Simulation summary

bare Cu(111), MoCl5 adsorbed on a full inhibitor layer of butylphosphonic acid (bound by BuPO3H2 → PC4H10O3* + ½ H2; 5.4 per nm²), less one molecule per cell,, 1.48 nm² cell | transition-state theory on r2SCAN+rVV10 (remark: not checked against measurements; each molecule is taken to wait as the bound ion; the adsorbed precursor is ionized, so this holds only at about one per cell; the reference layer relaxed to a lower form; with estimated vibrations) | Arrhenius activation energy of molecular desorption (400 °C): 1.28 eV | log10 of the prefactor of molecular desorption in s⁻¹ (400 °C): 16.8 | log10 of the rate constant of molecular desorption in s⁻¹ (250 °C): 4.5 | log10 of the rate constant of molecular desorption in s⁻¹ (400 °C): 7.2 | log10 of the rate constant of molecular desorption in s⁻¹ (550 °C): 9.0
(001)-oriented o-Hf0.5Zr0.5O2 (Pca2_1) between two shorted SrVO3(001) electrodes terminated by VO2 planes, 8 cation planes thick, ordered alloy, cubic perovskite SrVO3 strained to fit the film, abrupt single-domain model, polarization counted from cubic fluorite | spin-polarized r2SCAN+rVV10 on geometries relaxed without spin (remark: the same calculation in HSE06 missed its lab check; the electrode is strained by up to 6.8%; an electrode reconstructed; sensitive to spin) | electron barrier (interface that the polarization points away from): 2.91 eV | electron barrier (interface that the polarization points toward): 3.25 eV | hole barrier (interface that the polarization points away from): 1.70 eV | hole barrier (interface that the polarization points toward): 1.36 eV
Be–Fe pair (neutral atoms, isolated), lowest state found, referenced to the free atoms | scalar-relativistic ωB97M-V (remark: not checked against measurements) | interaction energy (1.4 Å apart): 2.829 eV | interaction energy (1.5 Å apart): 1.846 eV | interaction energy (1.6 Å apart): 1.432 eV | interaction energy (1.8 Å apart): 0.322 eV | interaction energy (2 Å apart): -0.055 eV
Mo(110) slab with a CH2CHCH2 adsorbate layer, supercell area of 1.12 nm² | rev-vdW-DF2 (remark: a forced packing, past saturation) | mean formation energy per adsorbate (6.2 per nm², against CH4(g) and H2(g)): 2.49 eV | mean formation energy per adsorbate (7.1 per nm², against CH4(g) and H2(g)): 2.88 eV
Pca2_1 ZrO2:Al with 6.25% Al on the cation sublattice and 1.56% compensating plus 1.56% uncompensated V_O on the O sublattice, zero external stress, one Zr30Al2O62 SQS supercell, one domain, index 1 for the long axis and 3 for the polar axis, pointing along P relative to fluorite | DFT-PBEsol (remark: not checked against measurements; uncertain, as one strain is very soft) | piezoelectric constant d33: -2.7 pm/V | piezoelectric constant d31: -3.3 pm/V | piezoelectric constant d32: -2.5 pm/V | piezoelectric constant d15: -7.9 pm/V | piezoelectric constant d24: 13.3 pm/V
nitrogen-on-oxygen substitutional defect in InGaZnO4 (amorphous, low density, 4.75 g/cm³), on the oxygen site formerly bound to gallium at 1.88 Å, zinc at 2.01 Å and indium at 2.26 and 2.45 Å, Fermi energy at the conduction band edge, with respect to ½N2 and ½O2 | DD-PBE0 (remark: a learned potential made the glass; not checked against measurements, and a related check on crystals missed; a single hole may be bound too weakly; one site in one model) | formation energy (charge 0): 4.44 eV
a-SiO2 with an OH site density of 4.1 sites/nm², reaction [C2H3O2]* + WF6 → F* + [C2H3O2]WF5 at a full inhibitor layer of acetic acid (bound by AcOH + OH* → C2H3O2* + H2O; 3.4 per nm²), surface cell area 1.45 nm² | rev-vdW-DF2//r2SCAN+rVV10 (remark: not checked against measurements; an unconfirmed saddle; one patch of a glass that a learned potential made; the slab has a lower form) | transition-state energy (relative to the separated reactants): 1.16 eV | activation barrier (from the adsorbed state): 1.48 eV
CuAu-ordered Ga0.5Al0.5As, substitutional Pt on the Ga site (PtGa), chemically ordered alloy | r2SCAN with HSE06 band edges (remark: spin-orbit coupling matters here, and is left out; less sure for a partly filled d or f shell; a charge may not be stable) | transition level above valence band (+2/+1): 0.05 eV | transition level below conduction band (+2/+1): 1.80 eV
slab model of the orthorhombic Pbcn Hf0.5Zr0.5O2 (010) surface (free-standing, 6 cation layers), indexing cell: 4.9 × 5.7 × 5.2 Å, cation order: alternating Hf/Zr planes, H2O coverage: 2 per 26 Å² cell on each face | r2SCAN+rVV10 (remark: the same calculation in HSE06 missed its lab check; it may have no barrier to the lower form; sensitive to the arrangement of H; only metastable; the k-mesh can miss a band edge) | ionisation energy (from the bulk band edge, face with the higher vacuum level): 6.85 eV | ionisation energy (from the bulk band edge, face with the lower vacuum level): 6.27 eV
dissociative (e,2e) reaction of gas-phase IrH2Cl2 leading to neutral IrH2Cl and the Cl⁺ ion | ωB97M-V//ωB97X-D3(BJ) (remark: not checked against measurements) | thermochemical threshold energy at 0 K: 16.36 eV
gas-phase dissociative ionization e⁻ + ZnMe(OEt) → Zn(OEt)⁺ + CH3 + 2 e⁻ | B2GP-PLYP-D3(BJ)//ωB97X-D3(BJ) (remark: not checked against measurements) | thermochemical threshold energy at 0 K: 11.31 eV
wurtzite ZnO (P63mc), P on Zn's site, charge +3, no free-carrier scattering, 1e20 defects/cm³, averaged over directions | HSE06 (partly with r2SCAN force constants) + T-matrix and Boltzmann transport (remark: the same calculation in r2SCAN missed its lab check on dopants that give free carriers; the defect's scattering is probably a little low) | lattice thermal conductivity at 200 K: 33.5 W/(m K) | lattice thermal conductivity at 400 K: 18.7 W/(m K) | lattice thermal conductivity at 600 K: 13.2 W/(m K)